First-principles data

InSn2Se4 (space group I-42d), (110) surface, 3.5 Å film
functional: r²SCAN
surface energy: 0.42 J/m²

Hf2PtAu (space group P21/m), (010) surface, 8.7 Å film
functional: PET-OMAD-S (machine-learned potential)
surface energy: 1.92 J/m²

ScPtNiGa (space group P63mc), (11-20) surface, 10.4 Å film
functional: SevenNet-l3i5 (machine-learned potential)
surface energy: 1.26 J/m²

AsHLi2Sr (space group Cmcm, No. 63), (100) slab, film thickness 8.4 Å
functional: r²SCAN
surface energy: 0.71 J/m²